Simulation summary

crystal, space group, system, method, remark, result
cubic ScAl3, Pm-3m, "tantalum on the aluminum sublattice at an SISF on (111), one half-crystal displaced by 1/3[-1-12] relative to the other", PBEsol on r2SCAN geometries, not checked against measurements, "segregation energy at the site closest to the fault plane (negative = bound) -0.173 eV; ΔE_seg (most favorable site near the fault, negative = segregation favored) -0.171 eV"
cubic Mo, Im-3m, Fe_Mo at the unstable stacking fault along the 1/2[1-11] slip path on (110), PBEsol on r2SCAN geometries, not checked against measurements, segregation energy at the site closest to the fault plane (negative = bound) -0.394 eV
hexagonal Ru, P63/mmc, substitutional Rh solute on the Ru site at a coherent (10-11) twin boundary, r²SCAN, not checked against measurements, "ΔE_seg (smaller-volume site in the fault plane, negative = segregation favored) -0.026 eV; ΔE_seg (most favorable site near the fault, negative = segregation favored) -0.033 eV"
ZrN, Fm-3m, N vacancy at the coherent twin boundary through the cations on (111), r²SCAN, not checked against measurements; the reference site may not be converged, segregation energy at the site closest to the fault plane (negative = bound) 0.000 eV
GaN, P63mc, "Sc on Ga's site at the extrinsic stacking fault on (0001), charge 0", PBEsol on r2SCAN geometries, not checked against measurements, "segregation energy at the site closest to the fault plane (negative = bound) 0.104 eV; ΔE_seg (most favorable site near the fault, negative = segregation favored) 0.022 eV"
GaP, F-43m, "Sn on P's site at the antiphase boundary on (110), after sliding sideways from the ideal structure, charge -1", r2SCAN (VASP), not checked against measurements; the reference site may not be converged, segregation energy at the site closest to the fault plane (negative = bound) -0.599 eV
Cu in place of one Si atom in the top plane of the Si-terminated ZrSi2(021) surface, -, axes c < a < b, BEEF-vdW on rescaled rev-vdW-DF2 geometries, "the same calculation in rev-vdW-DF2 missed its lab check on pure metals; reference state: run without spin, though it may be magnetic", "impurity segregation energy, E(this site) − E(same site type 5.6 Å deep) 0.00 eV"
cubic GaSb, F-43m, "Zr_Ga at the ISF on the (111) plane, charge state +1", r²SCAN, not checked against measurements, "dopant segregation energy at the site closest to the fault plane, taken from the side of the polar fault with the lower dopant energy, negative values meaning segregation is favored -0.169 eV"
cubic Pt, Fm-3m, Ir_Pt at the ISF on the (111) plane, RPBE on r2SCAN geometries, not checked against measurements, "segregation energy at the site closest to the fault plane (negative = bound) 0.029 eV; ΔE_seg (most favorable site near the fault, negative = segregation favored) -0.018 eV"
hexagonal SiC, P63mc, "substitutional Al on the C site at the (4,4) quadruple Shockley stacking fault on the (0001) plane, 4H, Zhdanov sequence towards the Si face, q = -1", HSE06 on r2SCAN geometries (VASP), not checked against measurements; uncertain by about 0.01 eV from the potential step across the fault, energy change on moving the guest from a bulk cubic site on its lower-energy side of the polar fault to the site nearest the fault plane (negative if bound) 0.107 eV; energy change on moving the guest from a bulk cubic site on its lower-energy side of the polar fault to the lowest-energy site near the fault (negative if bound) 0.079 eV
CdS, P63mc, "Se on S's site at the I2 stacking fault on (0001), charge 0", r²SCAN, not checked against measurements, "segregation energy at the site closest to the fault plane (negative = bound) -0.009 eV; change in fault energy per 1% of sites, estimated for a dilute random solid solution -0.1 mJ/m²"
cubic Ag, Fm-3m, Pb_Ag at the unstable stacking fault along the 1/6[11-2] slip path on (111), RPBE on r2SCAN geometries, not checked against measurements, segregation energy at the site closest to the fault plane (negative = bound) -0.065 eV
hexagonal Si, P63/mmc, "substitutional sulfur atom occupying the silicon site at the (0001) stacking fault of type I3 (T2), charge state 0", HSE06 on r2SCAN geometries (VASP), not checked against measurements, "segregation energy at the site closest to the fault plane (negative = bound) 0.118 eV; ΔE_seg (most favorable site near the fault, negative = segregation favored) -0.008 eV"
hexagonal CdSe, P63mc, "interstitial hydrogen atom at an I₂-type stacking fault on (0001), charge state +1", HSE06 on r2SCAN geometries, not checked against measurements, "minimum segregation energy over sites in the planar fault, for the side of the polar fault on which the defect has the lower energy, negative if bound to the fault 0.001 eV; dopant segregation energy at the most favorable site near the fault, taken from the side of the polar fault with the lower dopant energy, negative values meaning segregation is favored -0.013 eV"
cubic AlAs, F-43m, "substitutional Ge on the As sublattice at an anti-phase boundary on (110), with an in-plane translation away from the ideal structure, q = -1", HSE06 on r2SCAN geometries, not checked against measurements; the reference site may not be converged, segregation energy at the site closest to the fault plane (negative = bound) -0.518 eV
hexagonal AlN, P63mc, "sulfur on a nitrogen site at an I2-type (0001) stacking fault, charge state +1", r²SCAN, not checked against measurements, "dopant segregation energy at the site closest to the fault plane, taken from the side of the polar fault with the lower dopant energy, negative values meaning segregation is favored -0.005 eV; dopant segregation energy at the most favorable site near the fault, taken from the side of the polar fault with the lower dopant energy, negative values meaning segregation is favored -0.027 eV"
cubic InP, F-43m, "substitutional Se solute on the P site at a coherent (111) twin boundary, rotational twin, charge state +1", PBEsol on rescaled r2SCAN geometries (VASP), not checked against measurements; uncertain by about 0.005 eV from the potential step across the fault, "dopant segregation energy at the site closest to the fault plane, taken from the side of the polar fault with the lower dopant energy, negative values meaning segregation is favored -0.009 eV"
hexagonal ZnO, P63mc, "substitutional Br on the O site at the (10-10) IDB*, charge state +1", r²SCAN, not checked against measurements, segregation energy at the site closest to the fault plane (negative = bound) -0.069 eV
cubic Al, Fm-3m, Cr_Al at the ISF on the (111) plane, RPBE on r2SCAN geometries, not checked against measurements; the reference site may not be converged, "segregation energy at the site closest to the fault plane (negative = bound) 0.052 eV; ΔE_seg (most favorable site near the fault, negative = segregation favored) -0.028 eV"
cubic AlRh, Pm-3m, "substitutional Pt on the Rh sublattice at an anti-phase boundary on (110), 1/2[1-11] translation, with the structure then moved off ideal parallel to the fault plane", RPBE on r2SCAN geometries, not checked against measurements, segregation energy at the site closest to the fault plane (negative = bound) -0.667 eV
cubic Cu, Fm-3m, substitutional Ga solute on the Cu site at a coherent (111) twin boundary, PBEsol on r2SCAN geometries, not checked against measurements, segregation energy at the site closest to the fault plane (negative = bound) -0.044 eV
I substituting for one Si atom in the top layer of the Co/Si-terminated CoSi(100) surface, -, I does not stay on-site when relaxed, BEEF-vdW on rescaled rev-vdW-DF2 geometries, the same calculation in rev-vdW-DF2 missed its lab check on pure metals, "impurity segregation energy, E(this site) − E(same site type 4.4 Å deep) -5.79 eV"
cubic W, Im-3m, substitutional Sn solute on the W site at a coherent (112) twin boundary, RPBE on r2SCAN geometries, not checked against measurements, "segregation energy at the site closest to the fault plane (negative = bound) -0.208 eV; ΔE_seg (most favorable site near the fault, negative = segregation favored) -0.357 eV"
RuAl, Pm-3m, "Cr on Al's site at the antiphase boundary on (110), with a shift of 1/2[1-11], after sliding sideways from the ideal structure", PBEsol on r2SCAN geometries, not checked against measurements; the guest's magnetic state differs between sites; this method finds another magnetic state, segregation energy at the site closest to the fault plane (negative = bound) -0.042 eV
cubic Ge, Fd-3m, "substitutional Se solute on the Ge site at a coherent (111) twin boundary, charge state 0", r2SCAN (VASP), not checked against measurements, "segregation energy at the site closest to the fault plane (negative = bound) -0.099 eV; ΔE_seg (most favorable site near the fault, negative = segregation favored) -0.195 eV; change in fault energy per 1% of sites, estimated for a dilute random solid solution -5.2 mJ/m²"
Au, Fm-3m, Au vacancy at the top of the slip by 1/6[11-2] on (111), RPBE on r2SCAN geometries, not checked against measurements, "segregation energy at the site closest to the fault plane (negative = bound) 0.071 eV; ΔE_seg (most favorable site near the fault, negative = segregation favored) 0.002 eV"
hexagonal Ti, P63/mmc, germanium on a titanium site at an I2-type (0001) stacking fault, RPBE on r2SCAN geometries, not checked against measurements, segregation energy at the site closest to the fault plane (negative = bound) -0.291 eV
cubic GaAs, F-43m, "substitutional Zn solute on the Ga site at a coherent (111) twin boundary, rotational twin, charge state -1", r2SCAN (VASP), not checked against measurements; uncertain by about 0.005 eV from the potential step across the fault, "dopant segregation energy at the site closest to the fault plane, taken from the side of the polar fault with the lower dopant energy, negative values meaning segregation is favored 0.004 eV; dopant segregation energy at the most favorable site near the fault, taken from the side of the polar fault with the lower dopant energy, negative values meaning segregation is favored -0.001 eV"
cubic InAs, F-43m, "C_In at the ISF on the (111) plane, charge state +1", PBEsol on rescaled r2SCAN geometries (VASP), not checked against measurements; uncertain by about 0.005 eV from the potential step across the fault, "dopant segregation energy at the site closest to the fault plane, taken from the side of the polar fault with the lower dopant energy, negative values meaning segregation is favored 0.007 eV; dopant segregation energy at the most favorable site near the fault, taken from the side of the polar fault with the lower dopant energy, negative values meaning segregation is favored -0.030 eV"
cubic C, Fd-3m, "interstitial He atom at a coherent twin interface on the (111) plane, charge state 0", PBEsol on r2SCAN geometries, not checked against measurements, "defect–fault interaction energy at the energetically preferred fault site, negative if attractive -1.396 eV"
one P atom filling a single Ta vacancy 0.8 Å beneath the Si-terminated (10-12) facet of TaSi2, -, P does not stay on-site when relaxed, BEEF-vdW on rescaled rev-vdW-DF2 geometries, "the same calculation in rev-vdW-DF2 missed its lab check on pure metals; reference state: metastable, as a structure with a displaced host atom lies lower", "impurity segregation energy, E(this site) − E(same site type 4.2 Å deep) -2.22 eV"